PBEsol run on Pd2Ge (P63/mmc, no. 194) finished: density = 10.82 g/cm³, mean distance to the nearest neighbour = 2.569 Å, lattice constant a = 4.269 Å, lattice constant c = 5.555 Å, mean distance from the Pd site to its first shell of neighbours = 2.758 Å [experiment: Pd2Ge (Fe2P type, P-62m): density = 10.69 g/cm³ (X-ray density)]
PBEsol run on Mg2Hg2Se3Te (Pm, no. 6) finished: density = 5.830 g/cm³, mean distance to the nearest neighbour = 2.635 Å, lattice constant a = 7.038 Å, lattice constant b = 4.369 Å, lattice constant c = 7.543 Å, β of the conventional cell = 90.00 °
PBEsol run on L12 NiAu3 finished: density = 17.52 g/cm³, mean distance to the nearest neighbour = 2.792 Å, lattice constant a = 3.949 Å, mean distance from the Ni site to its 12 nearest neighbours = 2.792 Å
PBEsol run on Fe2OS (P3m1, no. 156) (remark: not the ground state; doubtful) finished: density = 5.628 g/cm³, mean distance to the nearest neighbour = 1.928 Å, lattice constant a = 3.207 Å, lattice constant c = 5.291 Å, mean distance from the Fe site to its 4 nearest neighbours = 2.005 Å